crystal & case & theory & highest filled level relative to the vacuum (on the atom's side) [eV] & lowest empty level relative to the vacuum (on the atom's side) [eV] \\
\hline
lone rhenium adatom on suspended monolayer 1H-WSe₂ with one W and three of its coordinating Se atoms missing, cut from the upper surface & where the adatom comes to rest from above, 2D periodic sheet model with 77 atoms & r2SCAN+rVV10 & -5.23 & -4.68 \\